- CsTlFeBr4 in P2_1/m: HSE06 theoretical energy band gap 3.50 eV
- EuMgPb in Pnma: HSE06 theoretical energy band gap 0.00 eV
- ungemachite (K3Na8Fe(NO3)2(SO4)6·6H2O): r2SCAN+U+rVV10 shifted to the HSE06 gap direct absorption onset at α = 1 μm⁻¹ 4.08 eV, theoretical absorption edge offset above E_g 0.31 eV, direct absorption onset at α = 10 μm⁻¹ 4.20 eV, direct-transition absorption coefficient α(589 nm) 0.00 per μm, theoretical maximum power conversion efficiency of a 0.5 μm thick solar cell from direct absorption 0.0 %
- YMg6Zn6 in Immm: r2SCAN shear modulus μ 47.0 GPa, elastic modulus 113 GPa, Poisson's coefficient ν 0.20, ρ_calc 4.40 g/cc, incompressibility K 61.8 GPa, A_U 0.10
- C14H12Br2O6Zn in C2/c: r2SCAN+rVV10 hole effective mass along the b axis 2.1 m0
- Y2RhPd3Ga4 in P-4m2: r2SCAN ε′(633 nm) -8.7, ε″(633 nm) 12
- LaAlSe3 in C2/m: r2SCAN+rVV10 shear modulus μ 26.6 GPa, elastic modulus 68.9 GPa, Poisson's coefficient ν 0.30, ρ_calc 5.10 g/cc, incompressibility K 54.4 GPa, A_U 0.60
- Sr3Rh4Ge4 in Immm: r2SCAN imaginary part of the interband dielectric function at 3 eV 8.7, imaginary part of the interband dielectric function at 5 eV 3.9
- LaIrBN in P4/nmm: r2SCAN ε′(633 nm) 8.7, ε″(633 nm) 11
- Zr2CuAl2 in C2/m: r2SCAN reflectance (λ = 450 nm) 43 %, reflectance (λ = 550 nm) 46 %, reflectance (λ = 633 nm) 52 %, reflectance (λ = 650 nm) 54 %
- Zn3CoO4 in Pmn2_1: r2SCAN+U V_zz(Co) -0.38 ×10²¹ V/m², EFG asymmetry parameter η at the Co site 0.08, Co quadrupolar coupling constant C_Q (absolute value) 3.87 MHz, highest nuclear quadrupole resonance frequency of cobalt 0.828 MHz
- BaSrMnS3 in Pnma: r2SCAN+rVV10 shifted to the HSE06 gap refractive index in the long-wavelength limit 2.24, electronic part of the relative permittivity (ε_el) 5.00, index of refraction at 589 nm 2.34, zero-frequency electronic birefringence Δn(0) 0.051, birefringence at a wavelength of 589 nm 0.067, Abbe's number 15
- Y3P2Te in P6_3/mmc: r2SCAN+rVV10 Te 5p-band center vs. E_F (occupied states) -3.79 eV
- La3SbAsN in P2_1/m: r2SCAN+rVV10 cell volume per atom 31.3 Å^3/atom
- HfCo6Si4 in P-6m2: r2SCAN bulk modulus B_0 217 GPa
- Rb2GeBr4 in I4/mmm: r2SCAN+rVV10 shifted to the HSE06 gap refractive index at 589 nm (E ⊥ c) 2.40, n (E ∥ c, λ = 589 nm) 2.03